Calculated properties

Ti3Ag3Au (space group Cmcm, No. 63) by DFT-PBEsol -> magnetic moment 0.1 μB per atom
Sr3Al2Ge2 (010) surface (space group Immm, No. 71), 9.6 Å thin film by PET-OMat-S (machine-learned potential) -> surface energy γ 0.6 J m-2
MnIr3 (space group P-6m2), (11-20) surface, 8.0 Å film by DFT (LDA) (remark: doubtful: it includes the strain energy of another functional's geometry) -> surface energy γ 4.1 J m-2
wurtzite MgTe (space group P63mc), Br substituting for Te, 1 in 18 by DFT (r2SCAN) (remark: doubtful: the moment doesn't fit the electron count, so bands are partly filled on this k-mesh) -> total spin magnetic moment of the cell 0.746 Bohr magnetons, largest atomic spin magnetic moment 0.021 Bohr magnetons